{"compound": "monoclinic ordered GeS0.25Se0.625Te0.125", "space_group": "Pm", "method": "r2SCAN", "hole mass (harmonic mean over directions) [m_e]": 0.408}
{"compound": "rhombohedral SrAl2ZrO6", "space_group": "R32", "system": "at 12 GPa", "method": "WC", "remark": "doubtful", "hole mass (harmonic mean over directions) [m_e]": 1.095}